r2SCAN+D3(BJ)-ATM run on AlHfPtPd (F-43m) finished: theoretical electronic band gap = 0.00 eV
DFT-LDA run on chalcopyrite-type zinc germanium diphosphide, +3.38% [100]/[001] shear strain finished: theoretical minimum direct band gap = 1.079 eV; vs expt.: unstrained ZnGeP2 (chalcopyrite, I-42d): smallest direct gap = 2.37 eV (300 K, A transition, pseudodirect material)
DFT (PBEsol) run on Ti5Cu3 (Im-3m) finished: average volume per atom = 14.4 Å3/atom
DFT (PBEsol) run on Cu2CdSnSeTe3 (Cm), +3% strain along [010], no Poisson relaxation (remark: without LO-TO splitting) finished: top zone-centre optical mode = 194 1/cm
HSE06 hybrid DFT run on Ag4HClBr2 (P2/m) finished: average volume per atom = 20.2 Å3/atom
Stillinger-Weber (force field) run on Cd2HgS2Te (Imm2), under biaxial strain of -1.5% in the (010) plane finished: min. optical phonon freq. at Γ (imag. as negative) = 67.14 1/cm
N12 run on MgZn8 (I4/mmm) finished: electronic density of states near the Fermi level (within about 0.2 eV) = 0.288 states/eV per atom
SevenNet-0 (machine-learned potential) run on TlHSnF6 (P1) finished: bulk modulus = 9 GPa
DFT (PBEsol) run on K2NaInI4 (P2/m) finished: average volume per atom = 39.9 Å3/atom
r2SCAN meta-GGA run on BaRh3B2 (P6/mmm), under biaxial strain of -1% in the (0001) plane finished: min. optical phonon freq. at Γ (imag. as negative) = 86.67 1/cm
DFT-LDA run on HgMg2ZnSeTe3 (Amm2) finished: ΔH_mix relative to HgZn3SeTe3 (Amm2) and HgMg3SeTe3 (Amm2) = 28.89 meV per atom
AM05 run on MgMoN2 (P63/mmc), +2% uniaxial strain along [0001] finished: E(ε) − E(0) = 5.736 meV per atom, σ (uniaxial, tension positive) = 9.951 GPa
HSE06 hybrid DFT run on B1 scandium monoselenide, under biaxial strain of +0.75% in the (110) plane finished: theoretical electronic band gap = 0.00 eV
r2SCAN meta-GGA run on Cu2CdGeSe3Te (Cm), +0.5% uniaxial strain parallel to [010] (remark: without LO-TO splitting) finished: top zone-centre optical mode = 253 1/cm
M05-2X run on Mg3Te2S (Cc), -1.5% biaxial strain in the (001) plane finished: theoretical minimum direct band gap = 5.317 eV
PET-OMat-S (machine-learned potential) run on ordered Cd0.5Zn0.5O (I-42d) finished: lattice thermal conductivity at 300 K, averaged over x, y and z = 12.58 W m⁻¹ K⁻¹, 300 K lattice thermal conductivity (LTC) transverse to the c axis = 12.85 W m⁻¹ K⁻¹, c-axis lattice thermal conductivity at 300 K = 12.03 W m⁻¹ K⁻¹, direction-averaged lattice contribution to the thermal conductivity at 300 K with every element isotopically pure = 13.11 W m⁻¹ K⁻¹
r2SCAN meta-GGA run on ordered BeZnTe0.5Se1.5 (Pm), +2% biaxial (100) strain at constant perpendicular cell length finished: theoretical minimum direct band gap = 1.858 eV
optB88-vdW run on SrIn5Pd2 (Immm) finished: electronic density of states near the Fermi level (within about 0.4 eV) = 0.367 states/eV per atom
PET-OMAD-S (machine-learned potential) run on KInSe2 (P-3m1) finished: min. optical phonon freq. at Γ (imag. as negative) = 85.85 1/cm
HSE06 hybrid DFT run on Ba2GaVO6 (Fm-3m) finished: theoretical electronic band gap = 2.85 eV
PET-OMAD-S (machine-learned potential) run on TiMo3 (Fm-3m) finished: ΔH_f = -0.12 eV per atom
PET-MAD-S 1.6 (machine-learned potential) run on Zr2Ag3 (P4/nmm), under biaxial strain of -1% in the (100) plane finished: E(ε) − E(0) = 0.290 meV per atom, mean in-plane stress (negative in compression) = -0.308 GPa
MS0 run on ordered Hf0.25Ti0.75O2 (Pm) finished: theoretical electronic band gap = 3.34 eV
WC run on Ba2Zn4Bi3P (C222) finished: theoretical electronic band gap = 0.00 eV
RS-DDH run on ordered Na1.5Li0.5SrO2 (Cm), under biaxial strain of -1% in the (100) plane finished: theoretical electronic band gap = 5.69 eV
r2SCAN+rVV10 run on La2Cr2O3S2 (I4/mmm) (remark: not the ground state) finished: average volume per atom = 16.3 Å3/atom
HSE06 hybrid DFT run on ordered Hg0.75Zn0.25S (I-42m) finished: ΔH_f = -0.39 eV per atom
r2SCAN meta-GGA run on SrAg2Ga (R-3m) finished: electronic density of states near the Fermi level (within about 0.2 eV) = 0.464 states/eV per atom, avg. Fermi velocity v_F = 7.027 10⁵ m/s, arithmetic mean of the Voigt and Reuss shear moduli = 22.00 GPa, Hill Young's modulus E_H = 57.13 GPa, ν (Hill average) = 0.298, speed of sound (longitudinal, polycrystalline) = 3.475 km s⁻¹
DFT (PBEsol) run on CsLuInF7 (Amm2) finished: Debye temperature from elastic constants = 319.9 K
DFT-LDA run on Ba2Rh2Zn (R-3m) (remark: doubtful) finished: electronic density of states near the Fermi level (within about 0.2 eV) = 0.714 states/eV per atom
BLYP run on Zr3MnO (Pm-3m) finished: electronic density of states near the Fermi level (within about 0.2 eV) = 0.921 states/eV per atom, spin polarization near the Fermi level = -18.43 %, maximum spin magnetic moment on a single atom = 3.510 μ_B
HISS+SOC run on WOF3 (Cmcm), +2.4% biaxial (100) strain at constant perpendicular cell length finished: theoretical electronic band gap = 0.00 eV